Simulation summary

When BeMgF4 in I4_1/amd is calculated with DFT-HSE06, the formation energy is -3.50 eV per atom.
When Al5CrO12H6 in Cm is calculated with r²SCAN+U, the formation energy is -2.45 eV per atom.